{"compound": "hexagonal CsCdBr3", "system": "hole carriers", "method": "r2SCAN + spin-orbit coupling", "Seebeck coefficient α for a doping density of 1e+18/cm³ at 900 K [uV/K]": 754, "Seebeck coefficient α for a doping density of 1e+19/cm³ at 900 K [uV/K]": 555, "Seebeck coefficient α for a doping density of 1e+20/cm³ at 900 K [uV/K]": 358, "Seebeck coefficient α for a doping density of 1e+21/cm³ at 900 K [uV/K]": 166}
{"compound": "cubic Sm3GaC", "space_group": "Pm-3m", "system": "hole carriers", "method": "r2SCAN + spin-orbit coupling", "remark": "The undoped crystal's own electrons and holes change the coefficient by 10 μV/K or more up to 10²⁰ per cm³ at 300 K, up to 10²¹ at 600 K and up to 10²¹ at 900 K, and the second set's often at heavier doping and lower temperature too. Those values hang on the overlap, and on giving electrons and holes the same relaxation time. r2SCAN can close a real gap", "Seebeck coefficient α for a doping density of 1e+18/cm³ at 900 K [uV/K]": 26, "Seebeck coefficient α for a doping density of 1e+19/cm³ at 900 K [uV/K]": 27, "Seebeck coefficient α for a doping density of 1e+20/cm³ at 900 K [uV/K]": 33, "Seebeck coefficient α for a doping density of 1e+21/cm³ at 900 K [uV/K]": 77}
{"compound": "trigonal WMo2Se6", "space_group": "P3m1", "system": "n-type carriers", "method": "HSE06 + spin-orbit coupling", "Seebeck coefficient α for a doping density of 1e+18/cm³ at 900 K [uV/K]": -734, "Seebeck coefficient α for a doping density of 1e+19/cm³ at 900 K [uV/K]": -541, "Seebeck coefficient α for a doping density of 1e+20/cm³ at 900 K [uV/K]": -344, "Seebeck coefficient α for a doping density of 1e+21/cm³ at 900 K [uV/K]": -158}
{"compound": "cubic TmAuSn", "space_group": "F-43m", "system": "hole carriers", "method": "r2SCAN + spin-orbit coupling", "remark": "The undoped crystal's own electrons and holes change the coefficient by 10 μV/K or more up to 10²⁰ per cm³ at 300 K, up to 10²⁰ at 600 K and up to 10²⁰ at 900 K, and the second set's often at heavier doping and lower temperature too. Those values, of which some even have their sign reversed, hang on the overlap, and on giving electrons and holes the same relaxation time. r2SCAN can close a real gap. In the DFT code and without spin-orbit coupling, HSE06 gives these bands a gap of 0.19 eV", "Seebeck coefficient α for a doping density of 1e+18/cm³ at 900 K [uV/K]": -39, "Seebeck coefficient α for a doping density of 1e+19/cm³ at 900 K [uV/K]": -35, "Seebeck coefficient α for a doping density of 1e+20/cm³ at 900 K [uV/K]": 12, "Seebeck coefficient α for a doping density of 1e+21/cm³ at 900 K [uV/K]": 69}
{"compound": "monoclinic Ag3In(PO4)2", "space_group": "C2/m", "system": "n-type carriers", "method": "HSE06 + spin-orbit coupling", "Seebeck coefficient α for a doping density of 1e+18/cm³ at 900 K [uV/K]": -531, "Seebeck coefficient α for a doping density of 1e+19/cm³ at 900 K [uV/K]": -334, "Seebeck coefficient α for a doping density of 1e+20/cm³ at 900 K [uV/K]": -153}
{"compound": "rhombohedral Zr3TiS8", "space_group": "R-3m", "system": "n-type carriers", "method": "r2SCAN + spin-orbit coupling", "remark": "The undoped crystal's own electrons and holes change the coefficient by 10 μV/K or more up to 10¹⁸ per cm³ at 600 K and up to 10¹⁹ at 900 K, and the second set's often at heavier doping and lower temperature too. Those values hang on the gap, and on giving electrons and holes the same relaxation time. r2SCAN usually makes a gap too narrow. HSE06 gives these bands a gap of 1.28 eV", "Seebeck coefficient α for a doping density of 1e+18/cm³ at 900 K [uV/K]": -86, "Seebeck coefficient α for a doping density of 1e+19/cm³ at 900 K [uV/K]": -454, "Seebeck coefficient α for a doping density of 1e+20/cm³ at 900 K [uV/K]": -326, "Seebeck coefficient α for a doping density of 1e+21/cm³ at 900 K [uV/K]": -154}
{"compound": "pyrite-type PbO2", "system": "n-type carriers", "method": "HSE06 + spin-orbit coupling", "remark": "Its coefficient falls faster with doping than any band allows, so the sums have failed", "Seebeck coefficient α for a doping density of 1e+18/cm³ at 900 K [uV/K]": -39, "Seebeck coefficient α for a doping density of 1e+19/cm³ at 900 K [uV/K]": -42, "Seebeck coefficient α for a doping density of 1e+20/cm³ at 900 K [uV/K]": -53}
{"compound": "tetragonal HfZrO4", "space_group": "I4_1/a", "system": "hole carriers", "method": "HSE06 + spin-orbit coupling", "Seebeck coefficient α for a doping density of 1e+18/cm³ at 900 K [uV/K]": 899, "Seebeck coefficient α for a doping density of 1e+19/cm³ at 900 K [uV/K]": 701, "Seebeck coefficient α for a doping density of 1e+20/cm³ at 900 K [uV/K]": 502, "Seebeck coefficient α for a doping density of 1e+21/cm³ at 900 K [uV/K]": 305}
{"compound": "monoclinic ScGaO3", "space_group": "C2/c", "system": "n-type carriers", "method": "HSE06 + spin-orbit coupling", "Seebeck coefficient α for a doping density of 1e+18/cm³ at 900 K [uV/K]": -551, "Seebeck coefficient α for a doping density of 1e+19/cm³ at 900 K [uV/K]": -354, "Seebeck coefficient α for a doping density of 1e+20/cm³ at 900 K [uV/K]": -172, "Seebeck coefficient α for a doping density of 1e+21/cm³ at 900 K [uV/K]": -69}
{"compound": "monoclinic C6H3KN2O4", "space_group": "Cc", "system": "hole carriers", "method": "HSE06 + spin-orbit coupling", "remark": "The holes are so heavy that they may hop rather than move in bands, which the calculation assumes", "Seebeck coefficient α for a doping density of 1e+18/cm³ at 900 K [uV/K]": 799, "Seebeck coefficient α for a doping density of 1e+19/cm³ at 900 K [uV/K]": 601, "Seebeck coefficient α for a doping density of 1e+20/cm³ at 900 K [uV/K]": 402, "Seebeck coefficient α for a doping density of 1e+21/cm³ at 900 K [uV/K]": 200}
{"compound": "monoclinic BaC2", "space_group": "C2/c", "system": "hole carriers", "method": "HSE06 + spin-orbit coupling", "Seebeck coefficient α for a doping density of 1e+18/cm³ at 900 K [uV/K]": 863, "Seebeck coefficient α for a doping density of 1e+19/cm³ at 900 K [uV/K]": 665, "Seebeck coefficient α for a doping density of 1e+20/cm³ at 900 K [uV/K]": 466, "Seebeck coefficient α for a doping density of 1e+21/cm³ at 900 K [uV/K]": 268}
{"compound": "hexagonal Sn6SiO8", "space_group": "P6_3mc", "system": "n-type carriers", "method": "r2SCAN + spin-orbit coupling", "Seebeck coefficient α for a doping density of 1e+18/cm³ at 900 K [uV/K]": -648, "Seebeck coefficient α for a doping density of 1e+19/cm³ at 900 K [uV/K]": -450, "Seebeck coefficient α for a doping density of 1e+20/cm³ at 900 K [uV/K]": -254, "Seebeck coefficient α for a doping density of 1e+21/cm³ at 900 K [uV/K]": -70}
{"compound": "ScWN3", "space_group": "P21/m", "system": "holes", "method": "r2SCAN + spin-orbit coupling", "Seebeck coefficient α for a doping density of 1e+18/cm³ at 900 K [uV/K]": 808, "Seebeck coefficient α for a doping density of 1e+19/cm³ at 900 K [uV/K]": 610, "Seebeck coefficient α for a doping density of 1e+20/cm³ at 900 K [uV/K]": 412, "Seebeck coefficient α for a doping density of 1e+21/cm³ at 900 K [uV/K]": 220}
{"compound": "Cs3Mg2Cl7", "space_group": "I4/mmm", "system": "holes", "method": "r2SCAN + spin-orbit coupling", "remark": "The holes are so heavy that they may hop rather than move in bands, which the calculation assumes", "Seebeck coefficient α for a doping density of 1e+18/cm³ at 900 K [uV/K]": 849, "Seebeck coefficient α for a doping density of 1e+19/cm³ at 900 K [uV/K]": 651, "Seebeck coefficient α for a doping density of 1e+20/cm³ at 900 K [uV/K]": 452, "Seebeck coefficient α for a doping density of 1e+21/cm³ at 900 K [uV/K]": 253}
{"compound": "tetragonal SrC2", "space_group": "I4/mmm", "system": "holes", "method": "r2SCAN + spin-orbit coupling", "Seebeck coefficient α for a doping density of 1e+18/cm³ at 900 K [uV/K]": 858, "Seebeck coefficient α for a doping density of 1e+19/cm³ at 900 K [uV/K]": 660, "Seebeck coefficient α for a doping density of 1e+20/cm³ at 900 K [uV/K]": 462, "Seebeck coefficient α for a doping density of 1e+21/cm³ at 900 K [uV/K]": 267}
{"compound": "CuMg2InS4", "space_group": "I-42m", "system": "electrons", "method": "r2SCAN + spin-orbit coupling", "Seebeck coefficient α for a doping density of 1e+18/cm³ at 900 K [uV/K]": -458, "Seebeck coefficient α for a doping density of 1e+19/cm³ at 900 K [uV/K]": -265, "Seebeck coefficient α for a doping density of 1e+20/cm³ at 900 K [uV/K]": -107}
{"compound": "SbO(AsO4)", "space_group": "P212121", "system": "holes", "method": "r2SCAN + spin-orbit coupling", "remark": "The holes are so heavy that they may hop rather than move in bands, which the calculation assumes", "Seebeck coefficient α for a doping density of 1e+18/cm³ at 900 K [uV/K]": 808, "Seebeck coefficient α for a doping density of 1e+19/cm³ at 900 K [uV/K]": 610, "Seebeck coefficient α for a doping density of 1e+20/cm³ at 900 K [uV/K]": 411, "Seebeck coefficient α for a doping density of 1e+21/cm³ at 900 K [uV/K]": 208}
{"compound": "BiV3O9", "space_group": "C2221", "system": "electrons", "method": "r2SCAN + spin-orbit coupling", "remark": "The electrons are so heavy that they may hop rather than move in bands, which the calculation assumes", "Seebeck coefficient α for a doping density of 1e+18/cm³ at 900 K [uV/K]": -783, "Seebeck coefficient α for a doping density of 1e+19/cm³ at 900 K [uV/K]": -585, "Seebeck coefficient α for a doping density of 1e+20/cm³ at 900 K [uV/K]": -386, "Seebeck coefficient α for a doping density of 1e+21/cm³ at 900 K [uV/K]": -185}
{"compound": "NASICON-type LiTi2(PO4)3", "system": "hole carriers", "method": "r2SCAN + spin-orbit coupling", "Seebeck coefficient α for a doping density of 1e+18/cm³ at 900 K [uV/K]": 733, "Seebeck coefficient α for a doping density of 1e+19/cm³ at 900 K [uV/K]": 534, "Seebeck coefficient α for a doping density of 1e+20/cm³ at 900 K [uV/K]": 337, "Seebeck coefficient α for a doping density of 1e+21/cm³ at 900 K [uV/K]": 144}
{"compound": "Sr3Y2O6", "space_group": "I4/mmm", "system": "holes", "method": "r2SCAN + spin-orbit coupling", "Seebeck coefficient α for a doping density of 1e+18/cm³ at 900 K [uV/K]": 743, "Seebeck coefficient α for a doping density of 1e+19/cm³ at 900 K [uV/K]": 545, "Seebeck coefficient α for a doping density of 1e+20/cm³ at 900 K [uV/K]": 351, "Seebeck coefficient α for a doping density of 1e+21/cm³ at 900 K [uV/K]": 184}
{"compound": "tetragonal Ba2Ca2P2Se", "space_group": "I4/mmm", "system": "n-type carriers", "method": "HSE06 + spin-orbit coupling", "Seebeck coefficient α for a doping density of 1e+18/cm³ at 900 K [uV/K]": -517, "Seebeck coefficient α for a doping density of 1e+19/cm³ at 900 K [uV/K]": -350, "Seebeck coefficient α for a doping density of 1e+20/cm³ at 900 K [uV/K]": -169}
{"compound": "orthorhombic RbPaF6", "space_group": "Cmme", "system": "n-type carriers", "method": "HSE06 + spin-orbit coupling", "remark": "The electrons are so heavy that they may hop rather than move in bands, which the calculation assumes", "Seebeck coefficient α for a doping density of 1e+18/cm³ at 900 K [uV/K]": -804, "Seebeck coefficient α for a doping density of 1e+19/cm³ at 900 K [uV/K]": -606, "Seebeck coefficient α for a doping density of 1e+20/cm³ at 900 K [uV/K]": -407, "Seebeck coefficient α for a doping density of 1e+21/cm³ at 900 K [uV/K]": -202}
{"compound": "tetragonal Li2TeO4", "space_group": "P4_122", "system": "n-type carriers", "method": "r2SCAN + spin-orbit coupling", "Seebeck coefficient α for a doping density of 1e+18/cm³ at 900 K [uV/K]": -580, "Seebeck coefficient α for a doping density of 1e+19/cm³ at 900 K [uV/K]": -383, "Seebeck coefficient α for a doping density of 1e+20/cm³ at 900 K [uV/K]": -195, "Seebeck coefficient α for a doping density of 1e+21/cm³ at 900 K [uV/K]": -58}
{"compound": "alpha-NaFeO2-type SrHfN2", "space_group": "R-3m", "system": "n-type carriers", "method": "r2SCAN + spin-orbit coupling", "remark": "The undoped crystal's own electrons and holes change the coefficient by 10 μV/K or more up to 10¹⁸ per cm³ at 600 K and up to 10¹⁹ at 900 K, and the second set's often at heavier doping and lower temperature too. Those values hang on the gap, and on giving electrons and holes the same relaxation time. r2SCAN usually makes a gap too narrow. HSE06 gives these bands a gap of 1.13 eV", "Seebeck coefficient α for a doping density of 1e+18/cm³ at 900 K [uV/K]": -280, "Seebeck coefficient α for a doping density of 1e+19/cm³ at 900 K [uV/K]": -384, "Seebeck coefficient α for a doping density of 1e+20/cm³ at 900 K [uV/K]": -217, "Seebeck coefficient α for a doping density of 1e+21/cm³ at 900 K [uV/K]": -74}
{"compound": "Sr2YAlS5", "space_group": "Cmc21", "system": "holes", "method": "HSE06 + spin-orbit coupling", "Seebeck coefficient α for a doping density of 1e+18/cm³ at 900 K [uV/K]": 704, "Seebeck coefficient α for a doping density of 1e+19/cm³ at 900 K [uV/K]": 506, "Seebeck coefficient α for a doping density of 1e+20/cm³ at 900 K [uV/K]": 313, "Seebeck coefficient α for a doping density of 1e+21/cm³ at 900 K [uV/K]": 153}
{"compound": "tetragonal CuIn2PS2", "space_group": "I-4m2", "system": "n-type carriers", "method": "r2SCAN + spin-orbit coupling", "remark": "The undoped crystal's own electrons and holes change the coefficient by 10 μV/K or more up to 10¹⁸ per cm³ at 600 K and up to 10¹⁹ at 900 K, and the second set's often at heavier doping and lower temperature too. Those values hang on the gap, and on giving electrons and holes the same relaxation time. r2SCAN usually makes a gap too narrow. HSE06 gives these bands a gap of 0.97 eV", "Seebeck coefficient α for a doping density of 1e+18/cm³ at 900 K [uV/K]": -117, "Seebeck coefficient α for a doping density of 1e+19/cm³ at 900 K [uV/K]": -129, "Seebeck coefficient α for a doping density of 1e+20/cm³ at 900 K [uV/K]": -74}
{"compound": "zavaritskite (BiOF)", "space_group": "P4/nmm", "system": "electrons", "method": "HSE06 + spin-orbit coupling", "Seebeck coefficient α for a doping density of 1e+18/cm³ at 900 K [uV/K]": -582, "Seebeck coefficient α for a doping density of 1e+19/cm³ at 900 K [uV/K]": -385, "Seebeck coefficient α for a doping density of 1e+20/cm³ at 900 K [uV/K]": -197, "Seebeck coefficient α for a doping density of 1e+21/cm³ at 900 K [uV/K]": -81}
{"compound": "triclinic Al17O21N3", "space_group": "P1", "system": "n-type carriers", "method": "HSE06 + spin-orbit coupling", "Seebeck coefficient α for a doping density of 1e+18/cm³ at 900 K [uV/K]": -514, "Seebeck coefficient α for a doping density of 1e+19/cm³ at 900 K [uV/K]": -318, "Seebeck coefficient α for a doping density of 1e+20/cm³ at 900 K [uV/K]": -140}
{"compound": "orthorhombic CaPdP2O7", "space_group": "Imma", "system": "n-type carriers", "method": "r2SCAN + spin-orbit coupling", "remark": "The undoped crystal's own electrons and holes change the coefficient by 10 μV/K or more up to 10¹⁹ per cm³ at 600 K and up to 10²⁰ at 900 K, and the second set's often at heavier doping and lower temperature too. Those values, of which some even have their sign reversed, hang on the gap, and on giving electrons and holes the same relaxation time. r2SCAN usually makes a gap too narrow. HSE06 gives these bands a gap of 2.38 eV", "Seebeck coefficient α for a doping density of 1e+18/cm³ at 900 K [uV/K]": 424, "Seebeck coefficient α for a doping density of 1e+19/cm³ at 900 K [uV/K]": 329, "Seebeck coefficient α for a doping density of 1e+20/cm³ at 900 K [uV/K]": -286, "Seebeck coefficient α for a doping density of 1e+21/cm³ at 900 K [uV/K]": -166}
{"compound": "cubic CaSc2O4", "space_group": "Fd-3m", "system": "hole carriers", "method": "HSE06 + spin-orbit coupling", "Seebeck coefficient α for a doping density of 1e+18/cm³ at 900 K [uV/K]": 857, "Seebeck coefficient α for a doping density of 1e+19/cm³ at 900 K [uV/K]": 659, "Seebeck coefficient α for a doping density of 1e+20/cm³ at 900 K [uV/K]": 460, "Seebeck coefficient α for a doping density of 1e+21/cm³ at 900 K [uV/K]": 262}
{"compound": "tetragonal Sc2MoO6", "space_group": "P4_2/mnm", "system": "hole carriers", "method": "HSE06 + spin-orbit coupling", "Seebeck coefficient α for a doping density of 1e+18/cm³ at 900 K [uV/K]": 723, "Seebeck coefficient α for a doping density of 1e+19/cm³ at 900 K [uV/K]": 525, "Seebeck coefficient α for a doping density of 1e+20/cm³ at 900 K [uV/K]": 328, "Seebeck coefficient α for a doping density of 1e+21/cm³ at 900 K [uV/K]": 145}
{"compound": "CdSiAsP", "space_group": "I212121", "system": "electrons", "method": "r2SCAN + spin-orbit coupling", "Seebeck coefficient α for a doping density of 1e+18/cm³ at 900 K [uV/K]": -602, "Seebeck coefficient α for a doping density of 1e+19/cm³ at 900 K [uV/K]": -406, "Seebeck coefficient α for a doping density of 1e+20/cm³ at 900 K [uV/K]": -226, "Seebeck coefficient α for a doping density of 1e+21/cm³ at 900 K [uV/K]": -108}